DFT results

Task: estimate the r2SCAN meta-GGA result for Au13Ag3 [Amm2, No. 38].
Answer: resistivity times mean free path along worst axis 10.5 ×10⁻¹⁶ Ω m²

Q: What does r²SCAN+rVV10 give for AgCuSn2Se4 [Fmm2]?
A: The resistivity times mean free path along worst axis is 129 ×10⁻¹⁶ Ω m².

Task: estimate the r2SCAN meta-GGA result for Fe3Co2Ni3 [Immm].
Answer: resistivity times mean free path along worst axis 8.88 ×10⁻¹⁶ Ω m² and spin polarisation of current 64 %

Task: estimate the r2SCAN meta-GGA result for Zn6Mg2Ba [Immm, No. 71].
Answer: resistivity times mean free path along worst axis 20.6 ×10⁻¹⁶ Ω m²